With DFT-r2SCAN, we obtain for orthorhombic MnRhPdPt (Pmmm, #47) a plasma frequency of 5.44 eV, a rms Fermi velocity of 4.46 ×10⁵ m/s, a resistivity times mean free path of 7.97 ×10⁻¹⁶ Ω m², a lowest plasma frequency of 5.25 eV, a highest plasma frequency of 5.68 eV and a resistivity times mean free path along best axis of 7.66 ×10⁻¹⁶ Ω m².

With DFT-r2SCAN, we obtain for tetragonal Mg4Cu3Au (P4/mmm, #123) a plasma frequency of 8.01 eV, a rms Fermi velocity of 11.8 ×10⁵ m/s, a resistivity times mean free path of 9.30 ×10⁻¹⁶ Ω m², a lowest plasma frequency of 7.80 eV, a highest plasma frequency of 8.11 eV and a resistivity times mean free path along best axis of 9.16 ×10⁻¹⁶ Ω m².

Calculations on Nb4CAs2 (Pbam) with DFT-r2SCAN yield a plasma frequency of 3.55 eV, a rms Fermi velocity of 4.22 ×10⁵ m/s, a resistivity times mean free path of 18.6 ×10⁻¹⁶ Ω m², a lowest plasma frequency of 2.83 eV, a highest plasma frequency of 4.37 eV and a resistivity times mean free path along best axis of 13.9 ×10⁻¹⁶ Ω m².

Calculations on CaRh2Al8 (Pbam) with DFT-r2SCAN yield a plasma frequency of 2.76 eV, a rms Fermi velocity of 5.92 ×10⁵ m/s, a resistivity times mean free path of 40.2 ×10⁻¹⁶ Ω m², a lowest plasma frequency of 1.44 eV, a highest plasma frequency of 4.25 eV and a resistivity times mean free path along best axis of 17.9 ×10⁻¹⁶ Ω m².

Calculations on rhombohedral RhIr4 (R-3m, #166) with DFT-r2SCAN yield a plasma frequency of 9.71 eV, a rms Fermi velocity of 7.32 ×10⁵ m/s, a resistivity times mean free path of 4.00 ×10⁻¹⁶ Ω m², a lowest plasma frequency of 9.11 eV, a highest plasma frequency of 10.00 eV and a resistivity times mean free path along best axis of 3.75 ×10⁻¹⁶ Ω m².

Calculations on orthorhombic V4CrAl3 (Pmmm, #47) with DFT-r2SCAN yield a plasma frequency of 2.39 eV, a rms Fermi velocity of 2.23 ×10⁵ m/s, a resistivity times mean free path of 21.3 ×10⁻¹⁶ Ω m², a lowest plasma frequency of 1.41 eV, a highest plasma frequency of 2.79 eV and a resistivity times mean free path along best axis of 15.9 ×10⁻¹⁶ Ω m².

Calculations on HfZrAl2 (P4/mmm) with DFT-r2SCAN yield a plasma frequency of 5.06 eV, a rms Fermi velocity of 5.33 ×10⁵ m/s, a resistivity times mean free path of 10.6 ×10⁻¹⁶ Ω m², a lowest plasma frequency of 4.82 eV, a highest plasma frequency of 5.18 eV and a resistivity times mean free path along best axis of 10.0 ×10⁻¹⁶ Ω m².

With DFT-r2SCAN, we obtain for tetragonal SrPd2GeSi (P4/nmm, #129) a plasma frequency of 5.02 eV, a rms Fermi velocity of 6.38 ×10⁵ m/s, a resistivity times mean free path of 12.7 ×10⁻¹⁶ Ω m², a lowest plasma frequency of 3.06 eV, a highest plasma frequency of 5.76 eV and a resistivity times mean free path along best axis of 9.56 ×10⁻¹⁶ Ω m².

With DFT-r2SCAN, we obtain for Sc4AsO2 (Cccm) a plasma frequency of 1.88 eV, a rms Fermi velocity of 2.27 ×10⁵ m/s, a resistivity times mean free path of 32.8 ×10⁻¹⁶ Ω m², a lowest plasma frequency of 1.21 eV, a highest plasma frequency of 2.17 eV and a resistivity times mean free path along best axis of 24.1 ×10⁻¹⁶ Ω m².

Calculations on LaRhAs2 (R-3m) with DFT-r2SCAN yield a plasma frequency of 1.09 eV, a rms Fermi velocity of 4.47 ×10⁵ m/s, a resistivity times mean free path of 213 ×10⁻¹⁶ Ω m², a lowest plasma frequency of 0.72 eV, a highest plasma frequency of 1.24 eV and a resistivity times mean free path along best axis of 175 ×10⁻¹⁶ Ω m².

With DFT-r2SCAN, we obtain for cubic Mg3Cu2Ga (Fd-3m, #227) a plasma frequency of 3.11 eV, a rms Fermi velocity of 5.54 ×10⁵ m/s and a resistivity times mean free path of 32.5 ×10⁻¹⁶ Ω m².

Calculations on tetragonal Ti2CoNiPt2Al2 (P-4m2, #115) with DFT-r2SCAN yield a plasma frequency of 2.77 eV, a rms Fermi velocity of 3.04 ×10⁵ m/s, a resistivity times mean free path of 20.6 ×10⁻¹⁶ Ω m², a lowest plasma frequency of 2.75 eV, a highest plasma frequency of 2.81 eV and a resistivity times mean free path along best axis of 19.3 ×10⁻¹⁶ Ω m².

With DFT-r2SCAN, we obtain for tetragonal Zr3Ru2 (P4/mmm, #123) a plasma frequency of 3.67 eV, a rms Fermi velocity of 4.96 ×10⁵ m/s, a resistivity times mean free path of 19.7 ×10⁻¹⁶ Ω m², a lowest plasma frequency of 2.86 eV, a highest plasma frequency of 4.01 eV and a resistivity times mean free path along best axis of 16.4 ×10⁻¹⁶ Ω m².

With r2SCAN+rVV10, we obtain for orthorhombic Ba4BiS2 (Cmcm, #63) a plasma frequency of 0.33 eV, a rms Fermi velocity of 1.66 ×10⁵ m/s, a resistivity times mean free path of 871 ×10⁻¹⁶ Ω m², a lowest plasma frequency of 0.29 eV, a highest plasma frequency of 0.40 eV and a resistivity times mean free path along best axis of 726 ×10⁻¹⁶ Ω m².

With r2SCAN+rVV10, we obtain for orthorhombic Ba2RhAs (Amm2, #38) a plasma frequency of 1.43 eV, a rms Fermi velocity of 3.83 ×10⁵ m/s, a resistivity times mean free path of 101 ×10⁻¹⁶ Ω m², a lowest plasma frequency of 0.86 eV, a highest plasma frequency of 2.12 eV and a resistivity times mean free path along best axis of 52.7 ×10⁻¹⁶ Ω m².

Calculations on monoclinic La6InBi2Te3 (C2/m, #12) with r2SCAN+rVV10 yield a plasma frequency of 2.28 eV, a rms Fermi velocity of 4.25 ×10⁵ m/s, a resistivity times mean free path of 43.0 ×10⁻¹⁶ Ω m², a lowest plasma frequency of 2.15 eV, a highest plasma frequency of 2.38 eV and a resistivity times mean free path along best axis of 39.8 ×10⁻¹⁶ Ω m².